Simulation summary

Formula; Space group; Case; Functional; Result
MgZrN2; Pmmn; -; DFT-r2SCAN; "theoretical density 5.21 g/cm3; E_coh per atom 5.85 eV per atom"
Zr2W2Mn3; P6/mmm; -; DFT-r2SCAN; "largest atomic magnetic moment 2.99 μ_B; saturation magnetization 0.00 T; magnitude of the spin polarisation P at the Fermi energy 0.00 %; magnetic energy difference ΔE = E_other − E_FM (lowest-energy other order) -150 meV per magnetic atom"
K4PbO4; P-1; start: HSE06; GW (G₀W₀@HSE06); calculated energy gap 4.59 eV
Y2ZnRuO6; P21/m; -; DFT-r2SCAN; "theoretical density 6.33 g/cm3; energy relative to competing phases 50 meV/atom; E_coh per atom 5.91 eV per atom"
MgW2MoN6; P1; -; DFT-HSE06; calculated energy gap 0.65 eV
Ge2MoO6; C2/c; -; r²SCAN+U; "largest atomic magnetic moment 1.07 μ_B; saturation magnetization 0.20 T; magnetic energy difference ΔE = E_other − E_FM (lowest-energy other order) 1 meV per magnetic atom"
SrLa3Ni2N4; Amm2; (010) surface; DFT-PBEsol; surface energy 0.78 J/m²
Ni3PdSb3; Cmcm; -; r²SCAN+rVV10; "theoretical density 9.32 g/cm3; energy relative to competing phases 67 meV/atom; E_coh per atom 4.17 eV per atom; DOS at the Fermi level 0.47 per eV per atom"